Simulation summary

- ScPb2BiO6 (Fm-3m, No. 225): LDA m_e* 0.41 m_0
- rhombohedral rubidium germanium triiodide (R3m, No. 160), +3% (10-10) biaxial strain: PBEsol (remark: doubtful: the k-mesh, or the interpolation on it, may be too coarse) m_e* 0.14 m_0